Computed values

CsCuF3(101) surface [P4/mbm, tetragonal], 6.7 Å film by DFT-r2SCAN → surface energy per unit area 0.35 J/m^2
MgCo4Ge6(100) surface [I-42m, tetragonal], 9.1 Å film by DFT-r2SCAN → surface energy per unit area 1.74 J/m^2
Ru4RhAl5(110) surface [P4/mmm, tetragonal], 8.4 Å film by HSE12s+SOC → work function φ 4.83 eV
Ti4ZnAl11 [P4mm, tetragonal], Ga substituting for Al (site 6 of 7), 9.09% Ga by optB88-vdW → N(E) within ~0.4 eV of EF 0.368 states/eV per atom